cubic Sc2O3 (space group Ia-3), Si on Sc's site next to a vacancy of Sc | DFT-HSE06 (remark: the host may rearrange around Si_Sc–v_Sc(+3); the host may rearrange around v_Sc(+2); a lower state of v_Sc(+2) may be missing) | complex binding energy ((Si<sub>Sc</sub>–V<sub>Sc</sub>)<sup>•••</sup> formed from Si<sub>Sc</sub><sup>•</sup> + V<sub>Sc</sub><sup>••</sup>, > 0 is attractive): 0.87 eV
alpha-quartz silicon dioxide, F in an interstitial position complexed with N on the O site | PBE0 (remark: N_O–F_i can rearrange into a lower defect; F_i can rearrange into a lower defect) | complex binding energy ((N<sub>O</sub>–F<sub>i</sub>)<sup>•</sup> formed from N<sub>O</sub><sup>•</sup> + F<sub>i</sub><sup>×</sup>, > 0 is attractive): 3.06 eV | complex binding energy ((N<sub>O</sub>–F<sub>i</sub>)<sup>×</sup> formed from N<sub>O</sub><sup>×</sup> + F<sub>i</sub><sup>×</sup>, > 0 is attractive): 2.69 eV | complex binding energy ((N<sub>O</sub>–F<sub>i</sub>)′ formed from N<sub>O</sub><sup>×</sup> + F<sub>i</sub>′, > 0 is attractive): 0.22 eV | complex binding energy ((N<sub>O</sub>–F<sub>i</sub>)′′ formed from N<sub>O</sub>′ + F<sub>i</sub>′, > 0 is attractive): -1.09 eV
HfZrO4 (space group Pc), Ga on Hf's site next to Sr on Hf's site, an ordered alloy | DFT-HSE06 (remark: the host may rearrange around Ga_Hf–Sr_Hf(-1)) | complex binding energy ((Ga<sub>Hf</sub>–Sr<sub>Hf</sub>)′ formed from Ga<sub>Hf</sub>′ + Sr<sub>Hf</sub><sup>×</sup>, > 0 is attractive): 1.31 eV
bixbyite yttrium(III) oxide, H in an interstitial position complexed with an O-site vacancy | PBE0 (remark: the atom fills the vacancy) | complex binding energy ((V<sub>O</sub>–H<sub>i</sub>)<sup>•</sup> formed from V<sub>O</sub><sup>••</sup> + H<sub>i</sub>′, > 0 is attractive): 2.60 eV
β-gallia, N on the O site complexed with Cl on the O site | DFT-HSE06 (remark: Cl_O–N_O(+4) may not be converged) | complex binding energy ((Cl<sub>O</sub>–N<sub>O</sub>)<sup>••••</sup> formed from Cl<sub>O</sub><sup>•</sup> + N<sub>O</sub><sup>•••</sup>, > 0 is attractive): -1.58 eV
monoclinic hafnium dioxide, Li in an interstitial position complexed with N on the O site | DFT-HSE06 (remark: N_O–Li_i(+5) may not be converged) | complex binding energy ((N<sub>O</sub>–Li<sub>i</sub>)<sup>•••••</sup> formed from N<sub>O</sub><sup>••••</sup> + Li<sub>i</sub><sup>•</sup>, > 0 is attractive): -0.37 eV
zincblende gallium(III) arsenide (space group #216), Sn on the Ga site complexed with O on the As site | DFT-HSE06 (remark: the host may rearrange around O_As(-1)) | complex binding energy (Fermi energy at the conduction band edge, > 0 is attractive): 1.17 eV
beta-trisilicon tetranitride, Mg on the Si site complexed with B on the Si site | DFT-r2SCAN | complex binding energy ((B<sub>Si</sub>–Mg<sub>Si</sub>)<sup>×</sup> formed from B<sub>Si</sub><sup>×</sup> + Mg<sub>Si</sub><sup>×</sup>, > 0 is attractive): 0.42 eV | complex binding energy ((B<sub>Si</sub>–Mg<sub>Si</sub>)′′ formed from B<sub>Si</sub>′ + Mg<sub>Si</sub>′, > 0 is attractive): 0.10 eV | complex binding energy ((B<sub>Si</sub>–Mg<sub>Si</sub>)′′′ formed from B<sub>Si</sub>′ + Mg<sub>Si</sub>′′, > 0 is attractive): -1.07 eV
rutile stannic oxide (space group #136), Nb on the Sn site complexed with Ga on the Sn site | PBE0 | complex binding energy ((Ga<sub>Sn</sub>–Nb<sub>Sn</sub>)<sup>•</sup> formed from Ga<sub>Sn</sub><sup>×</sup> + Nb<sub>Sn</sub><sup>•</sup>, > 0 is attractive): 0.23 eV | complex binding energy ((Ga<sub>Sn</sub>–Nb<sub>Sn</sub>)<sup>×</sup> formed from Ga<sub>Sn</sub>′ + Nb<sub>Sn</sub><sup>•</sup>, > 0 is attractive): 0.57 eV
wurtzite GaN (space group P63mc), Al on Ga's site next to Sc on Ga's site | DFT-r2SCAN | complex binding energy ((Al<sub>Ga</sub>–Sc<sub>Ga</sub>)<sup>×</sup> formed from Al<sub>Ga</sub><sup>×</sup> + Sc<sub>Ga</sub><sup>×</sup>, > 0 is attractive): 0.03 eV
wurtzite aluminium nitride, Sc on the Al site complexed with Ge on the Al site | DFT-HSE06 | complex binding energy ((Ge<sub>Al</sub>–Sc<sub>Al</sub>)<sup>•</sup> formed from Ge<sub>Al</sub><sup>•</sup> + Sc<sub>Al</sub><sup>×</sup>, > 0 is attractive): 0.01 eV | complex binding energy ((Ge<sub>Al</sub>–Sc<sub>Al</sub>)′ formed from Ge<sub>Al</sub>′ + Sc<sub>Al</sub><sup>×</sup>, > 0 is attractive): 0.32 eV
monoclinic zirconium oxide, F in an interstitial position complexed with Mg on the Zr site | DFT-HSE06 (remark: Mg_Zr–F_i can rearrange into a lower defect; F_i can rearrange into a lower defect) | complex binding energy ((Mg<sub>Zr</sub>–F<sub>i</sub>)′′′ formed from Mg<sub>Zr</sub>′′ + F<sub>i</sub>′, > 0 is attractive): -0.05 eV